Calculated properties

| formula | symmetry | case | theory | remark | result |
|---|---|---|---|---|---|
| polar o-ZrO2 with 6.25% of the cations replaced by Ge | - | fully relaxed, single Zr30Ge2O64 SQS | HSE06 | not checked against measurements | mean high-frequency relative permittivity 4.63 |
| the gas-phase dissociative ionization e⁻ + ZnFBr → ZnBr + F⁺ + 2 e⁻ | - | - | ωB97M-V//ωB97X-D3(BJ) | not checked against measurements | thermodynamic energy threshold E_thr at 0 K 22.56 eV |
| orthorhombic Hf0.5Zr0.5O2(100) on amorphous SiO2 | - | Hf atom (bonded to 6 O at 2.05 to 2.10 Å; 2.2 Å from the defect's centre; 4.1 Å into the orthorhombic Hf0.5Zr0.5O2 from the interface) at an O vacancy (charge +2; 5.7 Å into the orthorhombic Hf0.5Zr0.5O2 from the interface) in a stack | HSE06 | one small model of the interface; the alloy is an ordered stand-in; atoms move off their sites; the defect has rebonded away from its first site | ground-state Hf partial charge from intrinsic atomic orbitals 1.51 e |
| dissociation of adsorbed TiBr3 into adsorbed TiBr2 and adsorbed Br on the Si-terminated (021) surface of C49-TiSi2 (indexed with a < c < b) | - | - | optB88-vdW//rev-vdW-DF2 | the same calculation in rev-vdW-DF2 missed its lab check; the surface itself rearranges | barrier height from the adsorbed reactant to the transition state 0.59 eV |
| ZnO (P63mc) with Br on 6.25% of the O sites (2.6×10²¹ cm⁻³) | - | periodic array of neutral dopants, at the undoped r2SCAN lattice, no spin-orbit coupling | LAK on r²SCAN geometries | not checked against measurements | doped-to-undoped band velocity ratio at the Fermi surface, corrected for supercell band folding 0.99; Fermi-surface spectral weight of the unfolded band 84 %; bromine admixture in the band at the Fermi energy 1.9 %; projected weight of the undoped band on the atom to be replaced, at the Fermi surface 3.5 % |
| ordered Ga0.125Al0.875N | Cm | substitutional Sb impurity at the Al site, alloy with ordered site occupancy, 4b crystallographic site with 4 adjacent nitrogen atoms, 1.89 Å away on average | DD-RSH-CAM | - | (0/2−) level relative to the valence band maximum 5.32 eV; (0/2−) level's depth below the conduction band minimum 0.67 eV |
| a parallel bilayer of H-WTe2 on H-MoTe2 in AbA BcB stacking | - | sites lettered from the bottom, anions in capitals, strained to a common lattice | rev-vdW-DF2 | not checked against measurements | potential step (top vacuum minus bottom vacuum) -14.1 mV; interlayer shear frequency ωS in the rigid-layer model 14.9 cm⁻¹; wavenumber of the rigid-layer breathing mode 23.3 cm⁻¹ |
| the reaction SiCl* → Cl* + Si* on Cu(111) | - | - | rev-vdW-DF2 | not checked against measurements | reaction energy at infinite separation of the adsorbed species 0.25 eV |
| amorphous In-Zn-O with In:Zn = 1:3 | - | Zn atom (neighbours O at 1.95, 1.97, 2.03 and 2.04 Å; nearest metal Zn at 2.87 Å), sample 1, generated by quenching, no defect introduced | LAK ΔSCF on r²SCAN geometries | not checked against measurements; a learned potential made the glass | Zn 2p core-level shift (CLS) from the mean Zn binding energy in the pristine film 0.15 eV |
| amorphous SiO2 film surface with an areal OH density of 4.1/nm² | - | reaction O-[C3H9Si]* + HfCp(OMe)3 → O-Hf(C5H5)(OMe)2* + [C3H9Si]OMe (HfCp(OMe)3 = (cyclopentadienyl)trimethoxohafnium) at a full inhibitor layer of (dimethylamino)trimethylsilane (bound by SiMe3(NMe2) + H* → SiC3H9* + C2H7N; 2.8 per nm²), surface cell area 1.45 nm², p = 10 Pa | transition-state theory on optB88-vdW//r²SCAN+rVV10 | not checked against measurements; one patch of a glass that a learned potential made; the slab has a lower form; with estimated vibrations | log k (base 10, k in s⁻¹) for the surface reaction from the adsorbed state at 250 °C -8.5 |
| wurtzite AlN with Mg on 12.5% of the cation sites and Si on 12.5% of the cation sites | - | stress-free, one quasi-random Al36Mg6Si6N48 cell | r2SCAN | - | √(C33^D/ρ) 10.81 km s⁻¹ |
| amorphous In-Zn-O with In:Zn = 1:2 | - | O atom (bonded to 4 Zn; 3.82 Å from the defect) at interstitial H (charge -1; as a hydroxyl; nearest metals Zn at 2.3 Å, Zn at 2.6 Å, Zn at 2.6 Å, Zn at 2.6 Å and Zn at 2.7 Å) | LAK on r²SCAN geometries | such values missed their lab check; a learned potential made the glass; it may ionize in a larger cell; metals trap two of the electrons, and in HSE06 such forms are almost never as stable as charge +1 | ¹⁷O C_Q 1.85 MHz |